Q: What does optB86b-vdW give for AbbA AbbA-stacked parallel bilayer GaSe (compressive normal stress of 8 GPa across the layers, letters run bottom to top, capital letters denote anions) (remark: not checked against measurements; sensitive to the choice of valence shells)?
A: The energy (enthalpy) referenced to the AbbA BccB stacking is 469.01 meV per unit cell and the interlayer separation measured between the facing planes of atoms is 3.209 angstrom.